First-principles data

compound; space group; case; theory; log₁₀ of the potassium self-diffusion coefficient (or its upper limit) from molecular dynamics with a universal machine-learning potential at 600 K with 2% of K sites vacant [cm²/s]; Arrhenius barrier E_act for K diffusion at a vacancy fraction of 2% on K sites, by MD with a universal ML force field [eV]
K2Hf3Se6; C2/m; element: K, temperature: 600, vacancies: 2; PET-MAD, by classical dynamics; -6.22; 0.49